crystal; system; method; remark; result
gaseous Al(C5Me5)Me2; name: dimethyl(pentamethylcyclopentadienyl)aluminium; r2SCAN-D4//ωB97X-D3(BJ); "not checked against measurements; the ion is at best metastable"; "adiabatic EA (anion rearranges during geometry optimization) -0.02 eV; VDE of the rearranged anion 1.07 eV"
gaseous Ru(CO)4(PH3); name: tetracarbonyl(phosphine)ruthenium; ωB97M-V//ωB97X-D3(BJ); "not checked against measurements; the ion is at best metastable"; "adiabatic electron affinity 0.29 eV; vertical detachment energy of the anion 1.51 eV"
gaseous SiHEt; name: ethylhydridosilicon; CCSD(T)//ωB97X-D3(BJ); -; adiabatic electron affinity 0.82 eV
gaseous SOCl2; name: thionyl chloride; CCSD(T)//ωB97X-D3(BJ); -; adiabatic electron affinity 2.40 eV
gaseous SiMeF; name: fluoro(methyl)silicon; r2SCAN-D4//ωB97X-D3(BJ); this method's mean absolute error is over its lab check's limit; adiabatic electron affinity 0.58 eV
gaseous Hf(OMe)4(OH2); name: aquatetramethoxohafnium; ωB97M-V//ωB97X-D3(BJ); "not checked against measurements; more diffuse functions might bind the anion more; the ion is at best metastable"; "adiabatic electron affinity -0.18 eV; vertical detachment energy of the anion 0.01 eV"
gaseous ZnMe(hmds); name: (bis(trimethylsilyl)amido)(methyl)zinc; PBE0-D3(BJ)//ωB97X-D3(BJ); "not checked against measurements; the ion is at best metastable"; "adiabatic electron affinity -0.09 eV; vertical detachment energy of the anion 1.05 eV"
gaseous ZnMe(NC4H8); name: methyl(pyrrolidino)zinc; PBE0-D3(BJ)//ωB97X-D3(BJ); "not checked against measurements; the ion is at best metastable"; "adiabatic electron affinity -0.22 eV; vertical detachment energy of the anion 0.67 eV"
gaseous SO2F2; name: sulfuryl fluoride; r2SCAN-D4//ωB97X-D3(BJ); this method's mean absolute error is over its lab check's limit; adiabatic electron affinity 1.46 eV
gaseous SiMe2(nBu); name: butyldimethylsilicon; ωB97M-V//ωB97X-D3(BJ); -; adiabatic electron affinity 1.01 eV
gaseous GeCl2(OAc); name: (acetato)dichlorogermanium; ωB97M-V//ωB97X-D3(BJ); not checked against measurements; adiabatic electron affinity 3.76 eV
gaseous Ni(MeCp); name: (methylcyclopentadienyl)nickel; r2SCAN-D4//ωB97X-D3(BJ); "not checked against measurements; a ground state's spin is unsure"; "adiabatic electron affinity 0.90 eV; vertical detachment energy of the anion 1.09 eV"